[Boltzmann equation in PET-MAD (on a structure that the potential relaxed and DFT didn't)] KLiSe (P4/nmm), temperature: 300: phonon mean free path at which the normalized cumulative κL reaches 0.5 (BTE with an MLFF, T = 300 K) = 15.2 nm